DFT results

* otherwise hydrogen-covered GaN (0001) face with a single In atom incorporated at the closest equivalent outermost-layer site not directly bonded to the reaction center, reaction NH3(g) + CH3* → NH2* + CH4(g) (exchange with a surface group; the molecule's H atom bonds to the surface group's C atom, and the rest of the molecule stays on the surface) at a surface Ga atom, H adatoms at 0.75 per surface atom, one of them on an adjacent Ga, 1.05 nm² cell: HSE06-D3(BJ)//r²SCAN+rVV10 (remark: not checked against measurements) adsorption energy before reaction (negative if bound) -1.93 eV, reaction energy (from the separated reactants to the separated products) -0.71 eV, reaction energy (from the separated reactants to the adsorbed products, before desorption) -0.62 eV
* bare rutile TiO2(110), etch step Cl2(g) → Cl (on 1 O) + Cl (on 1 Ti) (Cl2 breaking its Cl-Cl bond), 1.15 nm² cell: rev-vdW-DF2//r²SCAN+rVV10 (remark: not checked against measurements; sensitive to the slab's thickness) adsorption energy before reaction (negative if bound) -0.47 eV, reaction energy (from the separated reactants to the product) -0.56 eV
* Si(111), with one H on each top Si atom, etch step (*Si)2SiF2 + H2O(g) → (*Si)SiF2(OH) + *SiH (H2O breaking the Si-Si back bond; once the site has reacted with 1 HF), 1.15 nm² cell: rev-vdW-DF2//r²SCAN+rVV10 (remark: not checked against measurements) adsorption energy before reaction (negative if bound) -0.19 eV, reaction energy (from the separated reactants to the product) -0.64 eV
* α-cristobalite SiO2(101) surface with 4.9 single silanols/nm², etch step (*O)3Si(NH2) + HCl(g) → (*O)2SiCl(NH2) + *OH (HCl breaking the Si-O back bond), supercell cross-section 1.63 nm²: HSE06-D3(BJ)//r²SCAN+rVV10 with a CCSD(T) cluster correction (remark: not checked against measurements) adsorption energy before reaction (negative if bound) -0.38 eV, reaction energy (from the separated reactants to the product) 1.13 eV
* hydrogen-passivated germanium (111) surface, reaction GeH2(g) + H* → GeH3* (insertion in a surface bond) at a surface Ge atom, periodic surface cell, 1.25 nm²: ωB97M-V//r²SCAN+rVV10 (remark: not checked against measurements) adsorption energy before reaction (negative if bound) -0.60 eV, reaction energy (from the separated reactants to the product) -2.15 eV
* β-ZrF4(100), ligand transfer F* + TiCl4 → Cl* + TiFCl3, which hands Cl to a top Zr atom (originally bonded to 6 F), 1.54 nm² cell: r²SCAN+rVV10 (remark: not checked against measurements) adsorption energy before reaction (negative if bound) -0.97 eV, reaction energy (from the separated reactants to the separated products) 0.04 eV, reaction energy (from the separated reactants to the adsorbed products, before desorption) -0.60 eV, desorption energy of the gaseous product 0.64 eV
* H-passivated Si0.75Ge0.25(001)-(2×1) strained to the Si lattice constant (−1.0%), reaction Si3H8(g) + H* → SiH3* + Si2H6(g) (exchange with a surface group; the molecule's Si atom gives one of its own H atoms to the leaving group, and takes the surface's) at a surface Si atom, periodic surface cell, 2.36 nm²: ωB97M-V//r²SCAN+rVV10 with a CCSD(T) cluster correction (remark: not checked against measurements; one random arrangement of the alloy) adsorption energy before reaction (negative if bound) -0.59 eV, reaction energy (from the separated reactants to the separated products) -0.28 eV, reaction energy (from the separated reactants to the adsorbed products, before desorption) -0.62 eV, desorption energy of the gaseous product 0.34 eV
* ScF3(100) at its fivefold site, ligand transfer F* + Si(CH3)4 → CH3* + SiF(CH3)3, which hands CH3 to a top Sc atom (originally bonded to 5 F), 1.62 nm² cell: r²SCAN+rVV10 (remark: not checked against measurements) adsorption energy before reaction (negative if bound) -0.85 eV, reaction energy (from the separated reactants to the adsorbed products, before desorption) 0.09 eV, reaction energy (from the separated reactants to the separated products, in the surface's lowest form found) 1.17 eV